* substitutional Cl on the O site in amorphous Ga-Zn-O (Ga:Zn = 1:5), on a fourfold-coordinated O site with Zn neighbors at 1.90, 1.95, 1.99 and 2.06 Å in the defect-free host: DD-PBE0 (remark: a learned potential made the glass; not checked against measurements; one site in one model) Fermi level, counted upwards from the conduction band minimum, at which the ion takes two electrons and parts into a neutral O vacancy and a distant ion (charge +1) -0.09 eV
* chlorine incorporated in place of oxygen in the amorphous Ga<sub>2</sub>O<sub>3</sub> network, O site, d(Ga–O) = 1.90, 1.90, 1.98 Å in the defect-free cell: HISS (remark: a learned potential made the glass; not checked against measurements; one site in one model) Fermi level, counted upwards from the conduction band minimum, at which the ion takes two electrons and parts into a neutral O vacancy and a distant ion (charge +1) -0.57 eV
* chlorine incorporated in place of oxygen in the amorphous In<sub>2</sub>O<sub>3</sub> network, on a fourfold-coordinated O site with In neighbors at 2.06, 2.13, 2.21 and 2.44 Å in the defect-free host: HISS (remark: a learned potential made the glass; not checked against measurements; one site in one model) Fermi level, counted upwards from the conduction band minimum, at which the ion takes two electrons and parts into a neutral O vacancy and a distant ion (charge +1) 0.57 eV
* F on O's site in amorphous In-Zn oxide (In:Zn = 1:5), at an O site originally bonded to Zn at 1.96 Å, Zn at 1.99 Å, Zn at 2.01 Å, Zn at 2.09 Å: DD-PBE0 (remark: a learned potential made the glass; not checked against measurements; one site in one model; includes a lasting rearrangement of the glass) Fermi level, counted upwards from the conduction band minimum, at which the ion takes two electrons and parts into a neutral O vacancy and a distant ion (charge +1) 0.62 eV
* fluorine substituting for oxygen in amorphous indium gallium zinc oxide (In:Ga:Zn = 3:2:1), original O-site coordination: 1 Zn + 2 In at 2.01, 2.04 and 2.10 Å, respectively: DD-PBE0 (remark: a learned potential made the glass; not checked against measurements; one site in one model) Fermi level, counted upwards from the conduction band minimum, at which the ion takes two electrons and parts into a neutral O vacancy and a distant ion (charge +1) 0.24 eV
* substitutional chlorine impurity (Cl_O) in low-density (5.53 g cm⁻³) amorphous InGaZnO<sub>4</sub>, avg. over sites: HSE (remark: a learned potential made the glass; not checked against measurements; the sites that gave a value needn't be typical; some of the neutral vacancies are shallow in r2SCAN, and may ionise in a larger cell) Fermi level, counted upwards from the conduction band minimum, at which the ion takes two electrons and parts into a neutral O vacancy and a distant ion (charge +1) 0.28 eV
* substitutional F on the O site in amorphous In-Ga-O (In:Ga = 2:1), avg. over sites: HISS (remark: a learned potential made the glass; not checked against measurements; the sites that gave a value needn't be typical; some of the neutral vacancies are shallow in r2SCAN, and may ionise in a larger cell) Fermi level, counted upwards from the conduction band minimum, at which the ion takes two electrons and parts into a neutral O vacancy and a distant ion (charge +1) 0.63 eV
* chlorine substituting for oxygen in amorphous indium gallium zinc oxide (In:Ga:Zn = 1:3:6), original O-site coordination: 1 Ga + 3 Zn at 1.83, 1.94, 1.94 and 2.40 Å, respectively: DD-PBE0 (remark: a learned potential made the glass; not checked against measurements; one site in one model) Fermi level, counted upwards from the conduction band minimum, at which the ion takes two electrons and parts into a neutral O vacancy and a distant ion (charge +1) -0.32 eV